Simulation summary

compound & symmetry & case & functional & remark & diffusion activation energy at constant vacancy concentration [eV] \\
\hline
hexagonal MoC (molybdenum carbide) & P-6m2 & vacancy-mediated Pd diffusion, replacing carbon, with a carbon-site vacancy as its partner & PBEsol on r2SCAN geometries & the same calculation in r2SCAN missed its lab check; an upper bound & 2.09 \\
orthorhombic TiSi2 (titanium silicide) & Fddd & vacancy-mediated Bi diffusion, Si-site substitutional–vacancy pair, vacancy also on the Si site, a shortest and c longest axis & RPBE on r2SCAN geometries & the same calculation in r2SCAN missed its lab check & 0.42 \\
tetragonal TiAlN2 (titanium aluminum nitride) & I4_1/amd & vacancy-mediated Os diffusion, ordered alloy, substitutional on the N site, paired with a N vacancy & RPBE on r2SCAN geometries & the same calculation in r2SCAN missed its lab check & 2.02 \\
cubic NiSi2 (nickel silicide) & Fm-3m & vacancy-mediated Hf diffusion, replacing nickel, with a nickel-site vacancy as its partner & RPBE on r2SCAN geometries & the same calculation in r2SCAN missed its lab check & 1.48 \\
RuSi & Pm-3m & Au migration by the vacancy mechanism, on Si's site, paired with a vacancy of Si & DFT (r2SCAN) & this method missed its lab check; may not be converged with the cell's size & 2.38 \\
hexagonal TaB2 (tantalum boride) & P6/mmm & vacancy-mediated Re diffusion, replacing tantalum, with a tantalum-site vacancy as its partner & optB86b-vdW on r2SCAN geometries & the same calculation in r2SCAN missed its lab check & 4.82 \\
V2AlC & P63/mmc & Sb migration by the vacancy mechanism, on Al's site, paired with a vacancy of Al & PBEsol on r2SCAN geometries & the same calculation in r2SCAN missed its lab check & 0.35 \\
Mo3Si & Pm-3n & Ag migration by the vacancy mechanism, on Mo's site, paired with a vacancy of Mo & PBEsol on r2SCAN geometries & the same calculation in r2SCAN missed its lab check; an upper bound & 1.89 \\
tetragonal Ru-Al compound Ru2Al3 & I4/mmm & vacancy-mediated Bi diffusion, replacing aluminum, with an aluminum-site vacancy as its partner & RPBE on r2SCAN geometries & the same calculation in r2SCAN missed its lab check; an upper bound & 0.86 \\
cubic Sc-Al compound ScAl & Pm-3m & vacancy-mediated Mo diffusion, Mo substituting for Sc together with an Sc vacancy as the initial state, whose lowest-energy solute-vacancy complex places Mo on an Al site & optB86b-vdW on r2SCAN geometries & the same calculation in r2SCAN missed its lab check; the whole cell distorts, so it may depend on the cell's size & 1.31 \\
Ta2N & P-31m & La migration by the vacancy mechanism, on Ta's site, paired with a vacancy of Ta & PBEsol on r2SCAN geometries & the same calculation in r2SCAN missed its lab check & 3.33 \\
hexagonal MoP (molybdenum phosphide) & P-6m2 & vacancy-mediated Ca diffusion, replacing molybdenum, with a molybdenum-site vacancy as its partner & RPBE on r2SCAN geometries & the same calculation in r2SCAN missed its lab check; a structure wasn't relaxed in its final electronic state & 3.48 \\
hexagonal TaN (tantalum nitride) & P-62m & vacancy-mediated Co diffusion, replacing tantalum, with a tantalum-site vacancy as its partner & DFT (r2SCAN) & this method missed its lab check; may not be converged with the cell's size; a lower path may be missing & 3.78 \\
cubic Rh-Al compound RhAl & Pm-3m & vacancy-mediated Ag diffusion, replacing aluminum, with an aluminum-site vacancy as its partner & RPBE on r2SCAN geometries & the same calculation in r2SCAN missed its lab check & 2.40 \\
tetragonal Nb-Al compound NbAl3 & I4/mmm & vacancy-mediated Ag diffusion, replacing aluminum, with an aluminum-site vacancy as its partner & RPBE on r2SCAN geometries & the same calculation in r2SCAN missed its lab check & 1.50 \\